## B2 RuSi
DFT-HSE06 results
remark: not checked against measurements
Fermi surface area summed over both spins: 17.8 Å⁻²
mean Fermi velocity: 13.1 ×10⁵ m/s
density of states at the Fermi level: 0.108 states/(eV atom)

## HfBe₂ [No. 191]
RPBE results
remark: not checked against measurements; the lattice has imaginary phonons at 295 K in one or more functionals
Fermi surface area summed over both spins: 33.1 Å⁻²
mean Fermi velocity: 5.19 ×10⁵ m/s
density of states at the Fermi level: 0.544 states/(eV atom)

## Pd₂Be [No. 139]
DFT-HSE06 results
remark: not checked against measurements
Fermi surface area summed over both spins: 33.1 Å⁻²
mean Fermi velocity: 11.5 ×10⁵ m/s
density of states at the Fermi level: 0.223 states/(eV atom)

## MgNiGe [No. 62]
DFT-r2SCAN results
remark: not checked against measurements
Fermi surface area summed over both spins: 21.8 Å⁻²
mean Fermi velocity: 6.09 ×10⁵ m/s
density of states at the Fermi level: 0.385 states/(eV atom)